| Crystal | System | Method | Result |
|---|---|---|---|
| association complex formed by In(C₂H₅)(CH₃)₂ and Zn(C₂H₅)₂ in the gas phase before they exchange ligands to yield In(C₂H₅)₂(CH₃) and Zn(C₂H₅)(CH₃) | total electron spin 0 | ωB97X-D3(BJ) | In-C internuclear distance for the bond broken in going from reactants to products 2.17 angstrom; Mayer bond order of the In–C bond broken in the reaction 1.00; Zn-C internuclear distance for the bond broken in going from reactants to products 1.99 angstrom; Mayer bond order of the Zn–C bond broken in the reaction 0.92; In–C distance (bond formed in the reaction) 2.80 angstrom; In–C Mayer BO (bond made in the reaction) 0.08 |
| the gas-phase protolysis InCp + CH3CH2OH → In(CH3CH2O) + CpH | - | ωB97X-D3(BJ) | d(In-C) for the reacting bond of reactant 1 2.59 angstrom; Mayer bond order of the reacting In-C bond in the first reactant 1.35; Hirshfeld partial charge on the In atom of the first reactant 0.23 e; length of the reacting H–O bond in the second reactant 0.96 angstrom; second-reactant Mayer bond order for the H–O bond that undergoes reaction 0.98 |
| gas-phase ligand-exchange reaction InH₂(CH₃) + BH₃ → InH₃ + BH₂CH₃ | - | ωB97X-D3(BJ) | d(In-C) for the reacting bond of reactant 1 2.14 angstrom; Mayer bond order of the reacting In-C bond in the first reactant 1.02; Hirshfeld partial charge on the In atom of the first reactant 0.50 e; length of the reacting B–H bond in the second reactant 1.20 angstrom; second-reactant Mayer bond order for the B–H bond that undergoes reaction 0.98; Hirshfeld charge of the boron atom in the second reactant 0.18 e |